Calculated properties

| compound | system | method | remark | result |
|---|---|---|---|---|
| elementary step HCHO* → CH$_2$* + O* on Rh(111) precovered with 1.9 cyclopentadienyl groups per nm² | 1.57 nm² surface supercell | optB88-vdW//rev-vdW-DF2 | not checked against measurements | reaction energy (each species adsorbed separately) -0.16 eV |
| dissociation of adsorbed CH$_3$ into CH$_2$* and H* on Al-terminated ZrAl$_3$(110) (D0₂₃ structure) | - | RPBE//rev-vdW-DF2 | not checked against measurements | reaction energy (each species adsorbed separately) -0.04 eV |
| Si$_2$H$_6$* → 2 SiH$_3$* on I-precovered Mo(110) (6.2 I/nm²) | 1.12 nm² surface supercell | optB88-vdW//rev-vdW-DF2 | not checked against measurements; it may split as it lands; an adsorbed state may be short-lived | reaction energy (each species adsorbed separately) -1.12 eV |
| AlHF* → AlF* + H* on the Al-terminated NiAl(100) surface | - | rev-vdW-DF2 | this method puts whole depositions too far uphill | reaction energy (each species adsorbed separately) -0.28 eV |
| CHCCHC* → CCHCC* + H*, Al/Cu-terminated θ-CuAl$_2$(101) | - | rev-vdW-DF2 | not checked against measurements | reaction energy (each species adsorbed separately) 0.47 eV |
| the reaction SiClF2* → SiClF* + F* on Si-terminated HfSi(210) (axes b < c < a) | - | optB88-vdW//rev-vdW-DF2 | not checked against measurements | reaction energy (each species adsorbed separately) 0.01 eV |
| Si$_3$H$_8$(a) → SiH$_3$SiH$_2$(a) + SiH$_3$(a) on Si-terminated TaSi$_2$(10$\bar{1}$2) with 7.9 adsorbed CH$_3$ per nm² | 1.53 nm² surface supercell | RPBE//rev-vdW-DF2 | not checked against measurements; the surface itself rearranges; the layer rearranges into a lower form than its reference; an adsorbed state may be short-lived; it may split as it lands; the layer rearranges into a higher form than its reference, and a lower one may exist; the layer has a lower arrangement that the search missed | reaction energy (each species adsorbed separately) 0.53 eV |
| O transfer from adsorbed HCOOH to the surface, leaving adsorbed CHOH, on Ir(211) already bearing 1.6 MeCp ligands per square nanometer | 1.82 nm² surface supercell | rev-vdW-DF2 | not checked against measurements | reaction energy (each species adsorbed separately) -0.67 eV |
| reaction Hf(N(CH3)2)4(NH3)* → Hf(HN(CH3)2)(N(CH3)2)3(NH2)* on Hf/N-terminated HfN(100) | - | rev-vdW-DF2 | this method puts whole depositions too far uphill | reaction energy (each species adsorbed separately) -1.07 eV |
| reaction NiH(tmeda)Cl* + H* → Ni(tmeda)Cl* + H2* on Al-terminated Ni2Al3(10-11) | tmeda: tetramethylethylenediamine | optB88-vdW//rev-vdW-DF2 | this method puts whole depositions too far uphill | reaction energy (each species adsorbed separately) 0.81 eV |
| adsorbate-free Ru(0001) | reaction AlHMe2 → AlMe2* + H* (dissociative adsorption), surface cell area 1.01 nm² | r²SCAN+rVV10 | not checked against measurements; other bonds change too | reaction energy (from the separated reactants to the product) -3.68 eV |
| the reaction Cu(CF3C(O)CC(CF3)O)(vtms)* → Cu(vtms)* + CF3C(O)CC(CF3)O* on Al/Cu-terminated η2-CuAl(001) (axes b < c < a) | vtms: vinyltrimethylsilane, SiC5H12 | optB88-vdW//rev-vdW-DF2 | this method puts whole depositions too far uphill | reaction energy (each species adsorbed separately) -0.74 eV |
| *Mo(NH$_3$)(PF$_3$)$_3$ → *Mo(NH$_3$)(PF$_3$)$_2$ + *PF$_3$ on β-Mo$_2$N(001) (Mo/N-terminated) | - | RPBE//rev-vdW-DF2 | this method puts whole depositions too far uphill | reaction energy (each species adsorbed separately) -0.02 eV |
| hexacoordinate site on the (100) face of ScF$_3$ | ligand transfer F* + SiCl2(CH3)2 → Cl* + SiFCl(CH3)2, which hands Cl to a top Sc atom (originally bonded to 6 F), surface unit cell of 1.62 nm² | ωB97M-V//r²SCAN+rVV10 | not checked against measurements; other bonds change too | reaction energy (from the separated reactants to the separated products) -0.40 eV; reaction energy (from the separated reactants to the adsorbed products, before desorption) -1.43 eV; desorption energy of the gaseous product 1.03 eV |
| surface step AlF* + H* → Al* + HF* on a RuAl(110) surface terminated by both Al and Ru | - | r²SCAN+rVV10//rev-vdW-DF2 | this method puts whole depositions too far uphill; the slab's lower magnetic state isn't used | reaction energy (each species adsorbed separately) 2.53 eV |
| reaction TiCpCl3* + H* → TiCpCl2* + HCl* on Si-terminated TiSi(210) (axes b < c < a) | - | r²SCAN+rVV10//rev-vdW-DF2 | this method puts whole depositions too far uphill | reaction energy (each species adsorbed separately) 0.75 eV |
| glassy HfAl$_2$O$_5$ | reaction Hf-O + NH3 → Hf-NH2 + H-O of one molecule with one Hf-O bond, one typical site with d(Hf–O) = 2.07 Å, CN(attacked Hf) = 7 O, CN(leaving O) = 1 Al + 2 Hf, angles at O = 109° and 114° to this bond | PBE0-D3(BJ) on r²SCAN+rVV10 geometries | the same calculation in r2SCAN+rVV10 missed its lab check on reaction energies; a learned potential made the glass; other bonds change too; the search is unsure in glasses with a metal; the molecule splits at another bond first; the attacked bond doesn't fully break | reaction energy (from the free gas and the empty glass, negative if favourable) 1.70 eV |
| the reaction SiCl3N(C(CH3)(NCH3))(CH3)* → Me-amd* + SiCl3* on Co/Si-terminated CoSi2(110) | Me-amd: N,N'-dimethylacetamidinate | rev-vdW-DF2 | not checked against measurements; a lower, chelated state may have been missed | reaction energy (each species adsorbed separately) -1.52 eV |
| the reaction Ni(CH2CHCH2)2* → Ni(CH2CHCH2)(CH2CHCH)* + H* on Ni-terminated δ-Ni2Si(100) (axes b < a < c) | - | rev-vdW-DF2 | this method puts whole depositions too far uphill | reaction energy (each species adsorbed separately) 0.28 eV |
| the reaction NH* → H* + N* on Si/Ti-terminated Ti5Si3(0001) | - | r²SCAN+rVV10//rev-vdW-DF2 | not checked against measurements; run without spin, with rev-vdW-DF2's change with spin added; the program warned about an electronic state; an adsorbed atom has sunk below the surface | reaction energy (each species adsorbed separately) -2.84 eV |
| (111) surface of germanium with every outermost atom terminated by a single hydrogen atom | etch step (*Ge)SiHF2 → *GeH + SiF2(g) (SiF2 leaving), 1.25 nm² supercell | rev-vdW-DF2//r²SCAN+rVV10 | r2SCAN+rVV10 missed its lab check on desorption | reaction energy (to the separated products) 1.66 eV |
| bare InN(0001)-2×2 surface with In adatoms | reaction NH3(g) → NH2* + H* (dissociative adsorption; NH2 goes to the In rest atom and H to the In adatom) at an adatom and the nearest rest atom (bare In and bare In), surface cell area 1.30 nm² | HSE06-D3(BJ)//r²SCAN+rVV10 | not checked against measurements; its electronic state is in doubt; the path was followed in a higher electronic state | reaction energy (from the separated reactants to the product) -1.49 eV |
| reaction PtO(Cp)* → PtO* + (Cp)* on Pt(111) | - | r²SCAN+rVV10//rev-vdW-DF2 | this method puts whole depositions too far uphill; an adsorbate's ring lies on the surface, and has nearly left its metal | reaction energy (each species adsorbed separately) -0.16 eV |
| Mo(PF$_3$)$_6$* → Mo(PF$_3$)$_5$* + PF$_3$* on Si-terminated Mo$_5$Si$_3$(110) | - | optB88-vdW//rev-vdW-DF2 | this method puts whole depositions too far uphill | reaction energy (each species adsorbed separately) -0.80 eV |